Ar trapped at a vacancy of Al in TiAl in P4/mmm, No. 123 (Ar adjacent to 4 Ti and 4 Al) was studied in PBEsol on rescaled r2SCAN geometries (remark: not checked against measurements; run without spin, though r2SCAN would give the crystal moments), where its E_b of interstitial Ar to the vacancy (no ZPE, E_b > 0 for attraction) equals 4.32 eV and its vacancy trap binding energy for the argon interstitial (attraction positive, r2SCAN ZPVE included) equals 4.34 eV.